First-principles data

compound	space group	system	method	remark	result
monoclinic HfO2	#14	Ti dopant on a Hf site, in its lowest form at each charge	HSEsol	not checked against measurements	lowest principal value of the force dipole tensor at defect charge q = 0 (positive when it dilates the crystal) -10.2 eV; intermediate eigenvalue of the elastic dipole tensor in charge state 0 (positive for lattice expansion) -7.1 eV; largest principal value of the elastic dipole tensor in charge state 0 (positive for lattice expansion) -5.3 eV
4H-SiC	-	Ta interstitial, in its lowest form at each charge	DD-r2SCAN	not checked against measurements	lowest eigenvalue of the elastic dipole tensor in charge state +1, with the Fermi level at the VBM (positive for lattice expansion) 24.7 eV; middle eigenvalue of the elastic dipole tensor, charge state +1, EF at the valence band maximum (positive for lattice expansion) 26.5 eV; elastic dipole tensor, max. principal value (q = +1, EF at VBM, > 0 for expansion) 29.9 eV
AlN	-	defect pair of a vacant N site and a H interstitial, in its lowest form at each charge	r2SCAN	not checked against measurements	lowest eigenvalue of the elastic dipole tensor in charge state -1, with the Fermi level at the VBM (positive for lattice expansion) -0.9 eV; middle eigenvalue of the elastic dipole tensor, charge state -1, EF at the valence band maximum (positive for lattice expansion) 3.8 eV; elastic dipole tensor, max. principal value (q = -1, EF at VBM, > 0 for expansion) 8.0 eV
Si	-	defect pair of a C interstitial and a F interstitial, in its lowest form at each charge	DD-r2SCAN	-	lowest principal value of the force dipole tensor at defect charge q = 0 (positive when it dilates the crystal) 1.0 eV; intermediate eigenvalue of the elastic dipole tensor in charge state 0 (positive for lattice expansion) 9.4 eV; largest principal value of the elastic dipole tensor in charge state 0 (positive for lattice expansion) 19.0 eV